{"formula": "single Ca atom on freestanding 1T-HfS2 monolayer with one S vacancy in the top S layer", "xc": "rev-vdW-DF2 on r2SCAN+rVV10 geometries", "remark": "the same calculation in r2SCAN+rVV10 missed its lab check; a site away from the opening is lower", "binding strength at the deepest site, measured from the isolated atom (positive if bound) [eV]": 3.08, "energy of the most strongly bound site measured from the adatom state on the pristine sheet [eV]": 0.39}
{"formula": "MgO", "sg": "Fm-3m", "case": "Li on Mg's site next to Sc on Mg's site, charge +1, spin 1/2, about Cs symmetry, nucleus: O with 1 Sc at 2.06 Å, 4 Mg at 2.09 to 2.14 Å and 1 Li at 2.22 Å, 3.01 Å from the atom with the most spin, mean of 2 alike", "xc": "DD-PBE0 on HSE06 geometries", "remark": "HSE06, which gave the structure, may spread the hole too far", "¹⁷O A_iso [MHz]": -1.62, "A_dip(¹⁷O) (A∥ = A_iso + 2A_dip) [MHz]": -3.14, "¹⁷O quadrupolar coupling constant CQ [MHz]": -0.76, "Voronoi spin population of the atom [electrons]": 0.016}
{"formula": "a-InGaZnO (In:Ga:Zn = 1:1:2)", "case": "O atom (neighbours Ga at 1.85 Å (which has 4 O), Zn at 1.92 Å (5 O), In at 2.04 Å (5 O); 3.28 Å from the defect) at an O vacancy (charge 0; the missing O was bonded to 1 In, 1 Ga and 2 Zn; nearest metals Ga at 1.6 Å, In at 1.6 Å, Zn at 2.7 Å, Zn at 2.9 Å and Ga at 3.1 Å)", "xc": "LAK with a full core hole on r2SCAN geometries", "remark": "such values missed their lab check; a learned potential made the glass", "change in oxygen K-edge X-ray absorption onset energy from that of the same atom without the defect [eV]": -0.10, "O K-edge XAS centroid shift vs. the same atom in the defect-free structure [eV]": 0.37}
{"formula": "NiSi(010) (clean surface, Pnma indexing, b = shortest axis)", "case": "surface Ni atom (bonded to 4 Si, and to I of the adsorbate; 0.1 Å above the adsorbate-free surface's top heavy atom; one of 2 alike) beside intact adsorbed SiI4, 0.89 nm⁻² coverage", "xc": "PBEsol ΔSCF on r2SCAN+rVV10 geometries", "remark": "its lab check passed, but had no case like this; the thin slab distorts; the surface is metastable, as it has a lower form; partly dissociated, with a bond stretched by over 18%; at best metastable, as a reacted form is lower", "nickel 2p3/2 core-electron binding energy shift (ΔCEBE) from the same level in the substrate [eV]": -0.71}
{"formula": "hydroxylated monoclinic HfO2(-111), with 2.3 terminal OH and 2.3 bridging OH per nm²", "case": "band of the Hf-O stretch of OH bonded to two Hf (mixed with the antisymmetric Hf-O stretch of O bonded to three Hf and Mo; one mode per cell) at the reacting site after the step O-H* + MoF6 → O-MoF5* + HF, 1.3 nm² cell", "xc": "PBEsol", "remark": "not checked against measurements; other bonds also changed, which the equation doesn't show; the product may have lower forms; less sure, as it couples to atoms that were held; rough, from few k-points", "IR intensity per cell summed over both in-plane directions [km/mol]": 100}
{"formula": "pristine rhodium (111) substrate", "case": "Cl atom (bonded to W, and to 2 Rh of the surface; one of 2 alike) of intact adsorbed WCl6, 1.01 nm⁻² coverage", "xc": "PBEsol ΔSCF on r2SCAN+rVV10 geometries", "remark": "not checked against measurements; at best metastable, as a reacted form is lower", "Cl 2p3/2 BE shift (after adding the work function of the surface without adsorbates, reference: Cl attached to W in WCl6 vapor) [eV]": -1.23}
{"formula": "a shorted capacitor of wurtzite AlN (0001) between O-ended RuO2(101) electrodes", "case": "8 cation planes thick, rutile RuO2 strained to fit the film, single domain, polarized from bottom to top, with one N vacancy in the outermost layer at the top interface, one per 50 Å², neutral cell, planes counted from the interface that the polarization points away from", "xc": "r2SCAN+rVV10", "remark": "not checked against measurements; an electrode reconstructed", "average cation Bader charge in cation layer 7 [e]": 2.27, "average cation Bader charge in cation layer 8 [e]": 2.22}
{"formula": "hafnium orthosilicate", "sg": "I41/amd, #141", "case": "P–Ti defect pair (P_Si–Ti_Hf), C1 geometry, q = -2", "xc": "RPBE at r2SCAN's lattice", "average distance between the defect P atom and 3 neighboring O atoms [Å]": 1.585}
{"formula": "(101) surface of α-cristobalite SiO2 with a single-silanol density of 4.9 nm⁻²", "case": "surface O atom (bonded to Si, and to Sb of the adsorbate; 0.4 Å below the adsorbate-free surface's top heavy atom) beside the adsorbed product of the step O-Sb(NMe2)2* + H2O → O-Sb(NMe2)(OH)* + HNMe2 (earlier: Sb(NMe2)3 binds at O-H and loses NMe2 as HNMe2), 0.61 nm⁻² coverage", "xc": "r2SCAN on r2SCAN+rVV10 geometries", "remark": "the product may have lower forms", "Q_Bader of O (ground state) [e]": -1.46}
{"formula": "a-InGaZnO (In:Ga:Zn = 10:1:1)", "case": "In atom (bonded to 5 O; 3.77 Å from the defect) at an O vacancy holding one H (charge -1; as H on metal; the missing O was bonded to 3 In; nearest metals In at 1.8 Å, In at 2.2 Å, In at 2.2 Å, In at 2.9 Å and In at 3.6 Å)", "xc": "r2SCAN", "remark": "such values missed their lab check, which had only other elements; a learned potential made the glass; it may ionize in a larger cell; metals trap two of the electrons, and in HSE06 such forms are almost never as stable as charge +1", "¹¹⁵In quadrupole coupling C_Q (eQV_zz/h) [MHz]": -136, "EFG asymmetry parameter η": 0.69}
{"formula": "amorphous InZnO_x (In/Zn = 1/1)", "case": "Zn atom (neighbours O at 1.86, 1.87 and 1.95 Å; nearest metal Zn at 2.56 Å; 2.09 Å from the defect) at an O vacancy (charge +2; the missing O was bonded to 1 In and 2 Zn; nearest metals Zn at 2.1 Å, Zn at 2.1 Å, In at 2.5 Å, In at 3.4 Å and Zn at 3.5 Å)", "xc": "r2SCAN", "remark": "not checked against measurements; a learned potential made the glass; without the cell's charged background, about 0.2 eV higher per unit of positive charge; with the core hole its sign may differ", "initial-state chemical shift of the Zn 1s binding energy from its mean in the defect-free film [eV]": 1.21, "initial-state chemical shift of the Zn 1s XPS binding energy from the same atom's defect-free value [eV]": 1.45}
{"formula": "amorphous GaZnO_x (Ga/Zn = 1/2)", "case": "Zn atom (bonded to 4 O at 1.91 to 2.04 Å), undefected host, quenched structure no. 3", "xc": "LAK on r2SCAN geometries", "remark": "such values missed their lab check; a learned potential made the glass", "C_Q (e²qQ/h) of ⁶⁷Zn [MHz]": 16.2}
{"formula": "Mo2C", "sg": "Pbcn", "case": "Y migration by the vacancy mechanism, on Mo's site, paired with a vacancy of Mo, axes a < c < b", "xc": "r2SCAN", "remark": "this method missed its lab check", "activation energy for diffusion with a frozen-in vacancy concentration [eV]": 2.33}
{"formula": "AlN(10-10) surface passivated with one fluorine atom on every top-layer aluminum and one hydrogen atom on every top-layer nitrogen", "case": "etch step *AlF + *N + HF(g) + H2O(g) → *AlF-F + *N-H + H2O(g), where F is shared with Al (HF splitting its H-F bond over AlF and N, with H2O as the proton's relay), in-plane cell area of 0.93 nm²", "xc": "RPBE//r2SCAN+rVV10", "remark": "not checked against measurements; a better way to the gas may need less", "E_des of the gaseous product [eV]": 0.13}
{"formula": "the aqueous cleavage of the Si-O bond of Si(OSiH3)(OH)F-OSiH3 (a cluster model of SiO2) by H3PO4 with H3O⁺", "case": "3 further explicit waters, etchant at 1 mol/L, its parts already together, associative path", "xc": "PBE0-D3(BJ)/SMD//B3LYP-D4", "remark": "this method missed its lab check", "ΔG(separated reactants → reactant complex) at 25 °C [kJ/mol]": 32.4, "free energy of the Si–O bond-forming transition state TS1 relative to the isolated reactants at 25 °C [kJ/mol]": 53.4, "ΔG(INT1, adduct) at 25 °C relative to separated reactants [kJ/mol]": 44.6, "Gibbs free energy of the second transition state (H transfer) relative to the separated reactants at 25 °C [kJ/mol]": 67.5, "Gibbs free energy of the second intermediate (adduct) relative to the separated reactants at 25 °C [kJ/mol]": 67.5, "relative free energy of the product complex (PC) at 25 °C, with the sum of the isolated reactants set to zero [kJ/mol]": 32.1}
{"formula": "rhombohedral barium titanium oxide", "sg": "R3m, #160", "case": "Nb-for-Ti substitution", "xc": "r2SCAN with HSE06 band edges + a polaron self-interaction correction", "remark": "less sure for a partly filled d or f shell; the host's gap is unsure; this method missed its lab check", "(0/+1) CTL above the VBM [eV]": 3.52, "donor ionization energy (0/+1) [eV]": 0.44}
{"formula": "indium gallium zinc oxide", "sg": "P2/m, #10", "case": "Ga–Zn defect pair (Ga_Zn–Zn_Ga), no cation disorder, net spin moment 1 μB in charge state +1 and 0 μB in charge state 0, charge state +1 being a metastable configuration", "xc": "HISS", "remark": "such barriers missed their lab check, and real ones can be far lower", "classical electron capture barrier at charge +1 from the configuration coordinate diagram [eV]": 0.72}
{"formula": "4H-carborundum", "case": "O–S defect pair (O_C–S_C), 4H polytype, charge 0, on the C site with 4 Si at 1.89 Å and the C site with 4 Si at 1.88 to 1.90 Å, atom: S with 4 Si at 2.12 to 2.58 Å and 1 O at 2.44 Å, part of the defect", "xc": "PBEsol ΔSCF on r2SCAN geometries", "remark": "such values missed their lab check, which had only other elements", "S 2p binding energy minus that of sulfur substituting for carbon in charge state +2 [eV]": -1.55}
{"formula": "MoOCl* dissociation into MoO* and Cl* on Si-terminated Mo3Si(110) with 11.8 preadsorbed O atoms per nm²", "case": "A = 1.35 nm²", "xc": "optB88-vdW//rev-vdW-DF2", "remark": "the same calculation in rev-vdW-DF2 missed its lab check on clean surfaces' barriers; the layer has a lower arrangement that the search missed; the barrier may be too high, as the path starts above the reactants' lowest state; the surface itself rearranges; the layer rearranges into a higher form than its reference, and a lower one may exist", "transition-state destabilisation relative to the clean surface, both energies referenced to the gas (positive = less stable) [eV]": 1.04}
{"formula": "gas-phase dissociative ionization e⁻ + Sn(tBu)(NMe2)2 → Sn(tBu)(NMe2) + NMe2⁺ (rearranged) + 2 e⁻", "xc": "PBE0-D3(BJ)//ωB97X-D3(BJ)", "remark": "not checked against measurements", "thermochemical threshold at 0 K [eV]": 7.06}
{"formula": "pristine tungsten (110) substrate", "case": "Cl atom (in AlCl2; bonded to Al, and to W of the surface) of the adsorbed product of the step AlCl3 → AlCl2* + Cl*, 0.88 nm⁻² coverage", "xc": "RPBE ΔSCF on r2SCAN+rVV10 geometries", "remark": "its lab check passed, but had no case like this; the product may have lower forms", "Cl 2p3/2 binding energy (referenced to the Fermi level, calibrated to one measured line) [eV]": 198.59}
{"formula": "h-boron nitride", "sg": "P63/mmc, #194", "case": "Si–vacancy defect pair (Si_B–Vac_B), at the measured lattice, charge -3, spin 1/2, about C1 symmetry, nucleus: B with 3 N at 1.42 to 1.47 Å, 3.23 Å from the atom with the most spin", "xc": "r2SCAN on HSE06 geometries", "nuclear quadrupole coupling constant of ¹¹B [MHz]": 3.59, "Voronoi spin population of the atom [electrons]": 0.039}
{"formula": "monolayer WSe2 on a polar monolayer of α-In2Se3-type In2S3", "case": "2×2 on √3×√3 cells, rotated by 30°, the polar layer strained to fit, the polar layer's dipole away from WSe2, which lies on its sixfold side", "xc": "rev-vdW-DF2", "remark": "not checked against measurements; rough, as the gap is nearly or fully closed", "electrostatic potential step ΔV (upper minus lower vacuum) [V]": -0.967}
{"formula": "V_O near the interface of HfO2/SiO2 on Si0.75Ge0.25(001) pseudomorphically strained to Si", "case": "2.6 Å into the amorphous SiO2 from interface 1, the upper (001) face of Si0.75Ge0.25 against SiO2, total charge 0, reaction: among the atoms of Si-Si + HF, a step that breaks F-H and forms Hf-O, O-Hf, Si-H and Si-F", "xc": "RPBE", "remark": "one path at one site in one model; the reactants have a lower arrangement; not checked against measurements", "ΔE_rxn [eV]": -3.54}
{"formula": "Ga2O3 in the amorphous state", "case": "O atom (bonded to 3 Ga; 2.91 Å from the defect) at an O vacancy (charge +2; the missing O was bonded to 3 Ga; nearest metals Ga at 1.9 Å, Ga at 2.2 Å, Ga at 2.9 Å, Ga at 3.0 Å and Ga at 3.2 Å)", "xc": "r2SCAN", "remark": "such values missed their lab check; a learned potential made the glass; includes a lasting rearrangement of the glass", "¹⁷O NMR quadrupolar coupling parameter C_Q [MHz]": 6.16, "EFG asymmetry parameter η": 0.21}
{"formula": "gaseous TaOI2", "case": "name: diiodooxotantalum", "xc": "binary-encounter-Bethe (BEB) theory on G0W0 levels//ωB97X-D3(BJ)", "remark": "not checked against measurements", "peak electron-impact TICS [Å²]": 16.7, "incident electron energy at maximum ionization cross section [eV]": 61}
{"formula": "Cl solute at the Ru(0001)∥bcc-Ta(110) CSL interface", "case": "lowest-energy site, 1 solute per 0.76 nm², 6:5 coincidence of surface cells, 19.5° rotation, Ta strained 0.2% and -1.8%", "xc": "r2SCAN", "remark": "an idealized interface, with no sites tried inside the Ta", "minimum Cl-Ru distance from the solute [Å]": 2.31, "minimum Cl-Ta distance from the solute [Å]": 2.40, "Bader charge of solute Cl [e]": -0.69, "Voronoi polyhedral volume of the Cl solute atom [Å3]": 14.9}
{"formula": "pristine tantalum (110) substrate", "case": "C atom (bonded to O and Mo; one of 2 alike) of intact adsorbed Mo(CO)6, 0.81 nm⁻² coverage", "xc": "r2SCAN ΔSCF on r2SCAN+rVV10 geometries", "remark": "not checked against measurements", "C 1s core-level shift (work function of the adsorbate-free surface added) with respect to C bound to O and Mo in gaseous molybdenum hexacarbonyl [eV]": -2.72, "initial-state part of the C 1s shift (relative to C bonded to O and Mo in gaseous hexacarbonylmolybdenum, after adding the adsorbate-free surface's work function) [eV]": -0.20, "final-state (screening) part of the C 1s shift (relative to C bonded to O and Mo in gaseous hexacarbonylmolybdenum, after adding the adsorbate-free surface's work function) [eV]": -2.52}
{"formula": "gas-phase ion-pair formation e⁻ + Ti(tBu)(OMe)3 → Ti(OMe)3⁻ + tBu⁺ + e⁻", "xc": "ωB97M-V//ωB97X-D3(BJ)", "remark": "not checked against measurements", "thermochemical threshold at 0 K [eV]": 8.52}
{"formula": "amorphous In-Zn oxide (In:Zn = 1:5)", "case": "O atom (bonded to 2 In and 2 Zn at 1.88 to 2.17 Å), defect-free, quenched sample 3", "xc": "r2SCAN with semicore states", "remark": "such values missed their lab check; a learned potential made the glass", "¹⁷O NMR quadrupolar coupling parameter C_Q [MHz]": -1.97}
{"formula": "As vacancy close to the interface between Al2O3 and the cation-terminated (001) surface of In0.5Ga0.5As", "case": "d = 2.0 Å from interface 1 on the In0.5Ga0.5As side, upper In0.5Ga0.5As (001) face with cation termination contacting Al2O3, 2×Ga + 2×In coordination", "xc": "HSE06", "remark": "one site in one model; includes a wider rearrangement of the stack; not converged with the cell's size; this method missed its lab check", "U_eff = E(q+1) + E(q−1) − 2E(q) at q = -2 [eV]": -0.67}
{"formula": "gas-phase formation of Ta(OH)4Br and HBr from Ta(OH)3Br2 and H2O by protonolysis", "xc": "PBE0-D3(BJ)//ωB97X-D3(BJ)", "remark": "the same calculation in ωB97M-V missed its lab check on transition metals' reaction enthalpies", "H(products) − H(reactants) at 298 K [kJ/mol]": 11.6}